{"compound": "bismuth stannate (Bi2Sn2O7)", "space_group": "#92", "system": "(112) slab", "method": "r2SCAN", "remark": "may be polar", "surface energy σ [J/m^2]": 1.13}
{"compound": "SrZr2ON2(01-13) surface", "space_group": "#164", "method": "r2SCAN", "surface energy σ [J/m^2]": 1.08}
{"compound": "Ca2LaRu2O7(100) surface", "space_group": "#36", "method": "r2SCAN+rVV10", "surface energy σ [J/m^2]": 1.10}
{"compound": "BaBe2As2(001) surface", "space_group": "#139", "method": "r2SCAN+rVV10", "surface energy σ [J/m^2]": 0.79}
{"compound": "hexagonal chromium disilicide(11-21) surface", "system": "treated as non-magnetic", "method": "r2SCAN", "surface energy σ [J/m^2]": 2.16}
{"compound": "NbWB(311) surface", "space_group": "#69", "method": "r2SCAN", "surface energy σ [J/m^2]": 3.19}
{"compound": "Hf3TaWSi3N", "space_group": "P-31m", "system": "(10-11) surface", "method": "r2SCAN", "surface energy σ [J/m^2]": 2.38}
{"compound": "Sc3MgCu8(11-20) surface", "space_group": "#156", "method": "r2SCAN", "surface energy σ [J/m^2]": 1.67}
{"compound": "YPd6Sn(211) surface", "space_group": "#225", "method": "PBEsol", "surface energy σ [J/m^2]": 1.68}
{"compound": "Li2ZnSe2(101) surface", "space_group": "#137", "method": "r2SCAN+rVV10", "surface energy σ [J/m^2]": 0.42}
{"compound": "Sc4SiS2(011) surface", "space_group": "#63", "method": "r2SCAN", "surface energy σ [J/m^2]": 1.09}
{"compound": "BiCuCl4(011) surface", "space_group": "#14", "method": "r2SCAN", "remark": "perhaps lowered by a distortion", "surface energy σ [J/m^2]": 0.07}
{"compound": "Dy4Mg7Ge6(001) surface", "space_group": "#12", "method": "r2SCAN", "surface energy σ [J/m^2]": 1.04}
{"compound": "Tl4Hf3O12(01-2) surface", "space_group": "#2", "method": "r2SCAN", "surface energy σ [J/m^2]": 0.86}
{"compound": "Dy2Ir3Ga9(100) surface", "space_group": "#63", "method": "RPBE", "surface energy σ [J/m^2]": 1.04}
{"compound": "fcc strontium(110) surface", "method": "r2SCAN+rVV10", "surface energy σ [J/m^2]": 0.53}
{"compound": "Zr5Pb3O(10-11) surface", "space_group": "#193", "method": "r2SCAN", "surface energy σ [J/m^2]": 1.27}
{"compound": "Zr5Ge3Te(130) surface", "space_group": "#63", "method": "r2SCAN", "surface energy σ [J/m^2]": 1.39}
{"compound": "LuPtAs(10-12) surface", "space_group": "#187", "method": "r2SCAN", "surface energy σ [J/m^2]": 1.16}
{"compound": "Ag3BiCl6(0001) surface", "space_group": "#148", "method": "r2SCAN", "remark": "may be polar", "surface energy σ [J/m^2]": 0.20}
{"compound": "Zr15Ag2Hg2Sb(01-15) surface", "space_group": "#166", "method": "r2SCAN+rVV10", "surface energy σ [J/m^2]": 1.88}
{"compound": "HfMnAs2(01-13) surface", "space_group": "#164", "method": "r2SCAN", "surface energy σ [J/m^2]": 1.13}
{"compound": "CuScS2", "space_group": "P3m1", "system": "(01-13) surface", "method": "r2SCAN", "surface energy σ [J/m^2]": 0.60}
{"compound": "BaRhPd7Bi24", "space_group": "R3", "system": "(10-11) surface", "method": "r2SCAN+rVV10", "surface energy σ [J/m^2]": 0.61}
{"compound": "Co2OsGe2As4(011) surface", "space_group": "#14", "system": "treated as non-magnetic", "method": "r2SCAN", "surface energy σ [J/m^2]": 1.30}
{"compound": "Y2RuIr(211) surface", "space_group": "#123", "method": "r2SCAN", "surface energy σ [J/m^2]": 1.80}
{"compound": "ScTi3C3N(001) surface", "space_group": "#129", "method": "r2SCAN", "surface energy σ [J/m^2]": 1.24}
{"compound": "HoErOsB6(041) surface", "space_group": "#55", "method": "LDA", "surface energy σ [J/m^2]": 2.77}
{"compound": "Ni3V2O8", "space_group": "R-3m", "system": "(0001) surface", "method": "r2SCAN", "surface energy σ [J/m^2]": 0.96}
{"compound": "BaNi2P4(101) surface", "space_group": "#70", "system": "treated as non-magnetic", "method": "r2SCAN", "surface energy σ [J/m^2]": 0.70}
{"compound": "LaThCN", "space_group": "P4/nmm", "system": "(110) surface", "method": "r2SCAN", "surface energy σ [J/m^2]": 0.70}
{"compound": "BeGa2GeAs4", "space_group": "I-42m", "system": "(103) surface", "method": "r2SCAN", "surface energy σ [J/m^2]": 0.94}